Within DFT-LDA, 1L-SnSe in the SnS-type phase (at -2% biaxial strain, relaxed from a polar start) (remark: not checked against measurements; it has no polar well) is found to have a unit-cell length along the armchair direction of 4.113 Å, a lattice constant along the zigzag direction of 4.114 Å, a thickness t between the top and bottom planes of atoms of 2.76 Å, a polar shift of the metal sublattice along the armchair direction of -0.001 Å, a 2D stress in the armchair direction (tensile positive) of -2.01 N/m and a 2D stress in the zigzag direction (tensile positive) of -2.01 N/m.